Simulation summary

crystal	case	theory	remark	result
layered hexagonal (held flat) GaN with Sc on 8.33% of the cation sites	clamped to the wurtzite phase's (0001) plane at -2% biaxial strain, one quasi-random Ga44Sc4N48 cell	HSE06 on r2SCAN+rVV10 geometries	not checked against measurements	energy above the wurtzite film 613.3 meV per formula unit
dissociation of adsorbed SiF2CH3 into adsorbed CH3 and SiF2 on Si-terminated C49 TiSi2(021) (lattice parameters a < c < b)	-	rev-vdW-DF2	-	stretched C-Si bond length in the TS geometry (bond breaking) 2.13 angstrom; imaginary frequency of the transition state (magnitude, rigid slab) 213 cm⁻¹; net Bader charge on the adsorbate in the activated complex -0.49 e; ZPE difference between transition state and initial state -0.04 eV